HSE06 run on Se_Si substitutional defect at the Si(001)/C49-TiSi2(010) interface, areal density 1.69 × 10¹⁴ cm⁻² (remark: the contact is strongly strained; a lone dopant may differ; an idealized interface; the same calculation in r2SCAN failed its lab check) finished: energy relative to the main interface site (in place of Si, in the interior of Si) = 2.99 eV, energy relative to the main interface site (in place of Si, in the third atomic layer of Si) = 1.83 eV, energy relative to the main interface site (in place of Si, in the first atomic layer of C49-TiSi2) = 0.00 eV, energy relative to the main interface site (in place of Si, in the interior of C49-TiSi2) = 2.77 eV
r2SCAN run on La3Sn7/BeTe(001) Schottky junction finished: interface energy = -0.33 J/m²
r²SCAN+rVV10 run on I4/mcm Fe2B(211)/Cmce BaB2Se6(001) junction finished: shortest distance across = 2.05 Å, interface dipole = 0.22 eV
r²SCAN+rVV10 run on P63/mmc InSe(0001)/Pmc21 AlGaN2(010) [wurtzite (10-10)] junction finished: work of separation = 0.36 J/m², shortest distance across = 2.94 Å, interface dipole = -0.36 eV
a dielectric-dependent hybrid+SOC run on BaTiO3/BiGaO3 heterojunction, pseudomorphic on BiGaO3(001) (remark: this method failed a lab check: barrier for electrons) finished: electron barrier from the first layer into the second = 0.939 eV
HSE06 run on Mn-on-Al or Mn-on-Ga substitutional defect at the interface of Al0.5Ga0.5As on (001) GaAs, areal density 1.56 × 10¹⁴ cm⁻² finished: segregation energy (from the interior of GaAs) = 0.02 eV, segregation energy (from the interior of Al0.5Ga0.5As) = -0.04 eV, partition energy (inside Al0.5Ga0.5As less inside GaAs) = 0.06 eV
r²SCAN+rVV10 run on Fm-3m ThP(100) on P4/nmm BiOBr(001) (remark: this method failed a lab check: work of separation) finished: work of separation = 0.55 J/m²
r²SCAN+rVV10 with HSE06 band edges run on I-42d AgInSe2(103)/Ibam SiSe2(110) heterointerface finished: valence offset (film less substrate) = 0.82 eV, conduction offset (film less substrate) = -0.96 eV
r2SCAN run on Zr3Si2/diamond(110) Schottky junction finished: interface energy = 3.38 J/m²
r²SCAN+rVV10 run on I-42d AgAlSe2(101)/P-4m2 InGaP2(100) [zincblende (110)] junction finished: work of separation = 0.72 J/m², shortest distance across = 2.39 Å, interface dipole = 0.51 eV
a dielectric-dependent hybrid+SOC run on β-(AlxIn1−x)2O3 (x = 0.75)/β-Ga2O3 heterojunction, pseudomorphic on β-Al1.5In0.5O3(001) finished: electron barrier from the first layer into the second = -0.811 eV, calculated first layer's gap = 6.105 eV, calculated second layer's gap = 5.037 eV
r2SCAN run on Nb3Te4 on Si(001) finished: interface energy = 0.87 J/m²
r²SCAN with HSE06 band edges run on Sc on GaSb(001) (remark: this method failed a lab check: a barrier's change between two contacts on one III–V crystal; this method failed a lab check: a barrier's change between two nitrides or other such compounds on Si or Ge) finished: electron barrier = 0.05 eV, hole barrier = 0.49 eV
r2SCAN run on YIr/GaAs(110) Schottky junction finished: interface energy = -0.15 J/m²
r²SCAN+rVV10 with HSE06 band edges run on P63/mmc GaS(0001)/I-42d AgAlSe2(103) heterointerface finished: valence offset (film less substrate) = 0.20 eV, conduction offset (film less substrate) = 0.17 eV
r²SCAN+rVV10 run on Pnma NiSi(001)/Pm-3m SrTiO3(100) junction finished: shortest distance across = 1.70 Å, interface dipole = 0.40 eV